Ba4NBr4F in I222 / HSE06, on r2SCAN+rVV10's cells / linear pressure coefficient of Eg from HSE06: -139 meV per GPa / HSE06 bandgap deformation potential dE_g/dlnV: 3.83 eV
monoclinic La4N2Se3 in C2/c / HSE06, on r2SCAN's cells / linear pressure coefficient of Eg from HSE06: -15 meV per GPa / HSE06 bandgap deformation potential dE_g/dlnV: 0.96 eV
tetragonal ordered RbNa0.5Li0.5Te in P4/nmm / HSE06, on r2SCAN+rVV10's cells / linear pressure coefficient of Eg from HSE06: 156 meV per GPa / HSE06 bandgap deformation potential dE_g/dlnV: -3.09 eV
orthorhombic CsCuBr2 in Cmcm / HSE06, on r2SCAN+rVV10's cells / linear pressure coefficient of Eg from HSE06: 116 meV per GPa / HSE06 bandgap deformation potential dE_g/dlnV: -2.66 eV
monoclinic RbCuCl2 in C2/c / HSE06, on r2SCAN+rVV10's cells / linear pressure coefficient of Eg from HSE06: 97 meV per GPa / HSE06 bandgap deformation potential dE_g/dlnV: -2.07 eV
tetragonal HgPdF4 in I4/mcm / HSE06, on r2SCAN's cells / linear pressure coefficient of Eg from HSE06: 46 meV per GPa / HSE06 bandgap deformation potential dE_g/dlnV: -4.43 eV
tetragonal RbKTe in P4/nmm / HSE06, on r2SCAN+rVV10's cells / linear pressure coefficient of Eg from HSE06: 153 meV per GPa / HSE06 bandgap deformation potential dE_g/dlnV: -2.16 eV
tetragonal Cs5S2Cl in I4/mcm / HSE06, on r2SCAN+rVV10's cells / linear pressure coefficient of Eg from HSE06: 283 meV per GPa / HSE06 bandgap deformation potential dE_g/dlnV: -4.42 eV